Crystal & Symmetry & Case & Functional & Remark & Result & expt. \\
\hline
Al$_{2}$LiNa$_{5}$F$_{12}$ & #146 & (11$\bar{2}$3) surface & DFT (r2SCAN) & perhaps lowered by a distortion & surface energy γ 0.6 J m-2 & - \\
IrMn$_{3}$ & #194 & - & time-dependent r2SCAN & - & position of the main maximum of −Im(1/ε) in TD-DFT 25.3 eV & - \\
Ge$_{3}$Te$_{4}$S$_{2}$ & #43 & (111) surface & DFT (r2SCAN) & - & surface energy γ 0.1 J m-2 & - \\
Nb$_{3}$Ga$_{11}$MgO$_{24}$ & #8 & - & DFT (r2SCAN) & - & bulk modulus K 163 GPa & - \\
Zn2Sn2Sb3P & C2 & - & r2SCAN+rVV10 & - & largest principal value of the r2SCAN BTE lattice thermal conductivity tensor at 300 K 10.95 W/m·K & - \\
PdPS & #60 & - & r2SCAN+rVV10 & - & magnetic moment per atom 0.0 μ_B/atom & - \\
DyAs & #225 & - & r2SCAN+rVV10 & - & ΔH$_{f}$ -1.8 eV per atom & formation enthalpy = -78.1 kcal/mol (NaCl structure) \\
VO$_{2}$H & #36 & - & r2SCAN+rVV10 & - & bulk modulus K 91 GPa & - \\
FeSbO4 & I41md & - & r2SCAN+U & - & lowest optical phonon frequency ω$_{opt}$(Γ) 125 cm^-1 & - \\
CrMoN4 & P-6m2 & - & DFT (r2SCAN) & - & maximum local moment m$_{max}$ 0.66 μB; magnetization 0.00 T; E(lowest non-FM order) − E(FM) -4 meV per magnetic atom & - \\
MgCoCrO4 & Imma & temperature: 300 & r2SCAN+U & without scattering by spins & largest eigenvalue of κ$_{lat}$ (r2SCAN+U, phonon BTE, T = 300 K) 55.04 W/m·K; average lattice thermal conductivity of the isotopically pure crystal at 300 K (BTE, r2SCAN+U) 54.31 W/m·K; κ$_{L}$ along a at 300 K (BTE, r2SCAN+U) 52.58 W/m·K; b-axis κ$_{L}$ at 300 K from the phonon BTE with r2SCAN+U 52.83 W/m·K; κ$_{L}$ along c at 300 K (r2SCAN+U, phonon BTE) 55.04 W/m·K & - \\
Ge4Te3S & R-3m & - & r2SCAN+rVV10 & - & average volume per atom 27 Å^3/atom & - \\
Ba2Ti3SnO9 & Pmm2 & - & DFT (r2SCAN) & - & average volume per atom 13 Å^3/atom & - \\
Al5Sb3Te3 & Pmm2 & - & r2SCAN+rVV10 & - & bulk modulus K 41 GPa & - \\
Te$_{5}$Se & #139 & - & r2SCAN+rVV10 & - & mass per unit volume 6.54 g/cm³; decomposition energy (negative if stable) 104 meV per atom; crystal binding energy relative to isolated atoms 2.44 eV per atom; total DOS at the Fermi energy 0.52 per eV per atom & - \\
Au$_{3}$Ag$_{3}$Ge$_{10}$P$_{12}$ & #160 & temperature: 900, bands: hse06, carriers: electrons, doping: 19 & perturbation theory (r2SCAN) & - & ε$_{∞}$ (AMSET input) 17.9 & - \\